GaAl2Sb3 (space group P3m1), (11-20) surface, 8.7 Å film
functional: PBEsol
ionization energy: 4.8 eV

NaBiS$_2$ (sodium bismuth disulfide) (space group R-3m, #166), (11-20) surface, t$_{film}$ = 8.0 Å
functional: PBEsol
ionization energy: 4.8 eV

InCl (indium monochloride) (space group Cmcm, #63), (001) surface, t$_{film}$ = 11.3 Å
functional: PBEsol
ionization energy: 5.1 eV

1T-hafnium(IV) selenide (space group P-3m1, #164), atomically thin sheet, layer number N = 1
functional: WC
ionization energy: 5.6 eV

ordered Mg$_{0.2}$Cd$_{0.2}$Zn$_{0.6}$Se (space group R3m, #160), (11-20) surface, t$_{film}$ = 6.1 Å
functional: PBE+D3
ionization energy: 5.7 eV

ordered Ge$_{0.75}$Si$_{0.25}$ (space group P3m1, #156), (11-20) surface, H-passivated thin film, t = 9.9 Å
functional: PBE
ionization energy: 4.6 eV

InGaTe$_5$ (space group I-4, #82), (100) surface, t$_{film}$ = 7.9 Å
functional: LDA
ionization energy: 5.5 eV

BN (boron nitride) (space group P-6m2, #187), atomically thin sheet, 3L
functional: LDA
ionization energy: 6.0 eV

GaAl2As3 (space group Imm2), (010) surface, 18.1 Å film
functional: HSE06@PBE
ionization energy: 5.6 eV

rock-salt scandium(III) nitride, (001) surface, t$_{film}$ = 9.0 Å
functional: PBE
ionization energy: 3.5 eV

CuInP$_2$Se$_6$ (copper indium phosphorus selenide) (space group P-31c, #163), atomically thin sheet, 2L
functional: PBEsol+D3(BJ)
ionization energy: 5.7 eV

MgCdZnO$_3$ (space group Cm, #8), (010) surface, t$_{film}$ = 8.3 Å
functional: HSE06@PBE
ionization energy: 7.0 eV

WMoSe2Te2 (space group Cm), sheet, 2 layers
functional: LDA
ionization energy: 5.1 eV

ordered Sc$_2$S$_{0.5}$Se$_{1.5}$Te, atomically thin sheet
functional: PBEsol
ionization energy: 5.5 eV

InAlAsSb (space group R3m), (11-20) surface, 3.9 Å film
functional: PBE
ionization energy: 5.0 eV

CdBr$_2$ (cadmium dibromide), atomically thin sheet
functional: SCAN
ionization energy: 7.6 eV